Simulation summary

We ran r²SCAN-D4//ωB97X-D3(BJ) on dissociative electron attachment to gas-phase CF3CH=CHCF3 forming CF3CHCCF3⁻ + H (parent molecule: (E)-1,1,1,4,4,4-hexafluoro-2-butene) (remark: not checked against measurements) and found that its thermochemical threshold E_th(0 K) is 2.09 eV.
We ran transition-state theory on rev-vdW-DF2//r²SCAN+rVV10 on the reaction O-SiHMe(OEt)* + H2O → O-SiHMe(OH)* + EtOH (co-reactant's ligand exchange; following O-H* + SiHMe(OEt)2 → O-SiHMe(OEt)* + EtOH; the grafted Si is bonded to one O of the surface) on amorphous SiO2 with 4.1 OH per nm² (1.45 nm² cell) (remark: r2SCAN+rVV10 missed its lab check on barriers; one patch of a glass that a learned potential made) and found that its log10(rate/s⁻¹) per free site from the gas at 1 Torr, 100 °C is -5.3, its log10(rate/s⁻¹) per free site from the gas at 1 Torr, 200 °C is -4.0, its log10(rate/s⁻¹) per free site from the gas at 1 Torr, 300 °C is -3.1, its log10(rate/s⁻¹) per free site from the gas at 1 Torr, 400 °C is -2.5, its log10 k_ads→TS (k in s⁻¹) at 100 °C is -0.5 and its log10 k_ads→TS (k in s⁻¹) at 200 °C is 2.0.